First-principles data

GGA-PBEsol run on rock salt magnesium selenide [Fm-3m] finished: length of lattice vector a = 5.447 Å, ρ = 4.244 g cm⁻³, mean NN distance = 2.724 Å, mean interatomic distance between selenium and its 6 nearest neighbouring atoms = 2.724 Å [experimental value: a = 5.45 Å (rock-salt, 298 K), density 4.21 g/cm³ (rock salt)]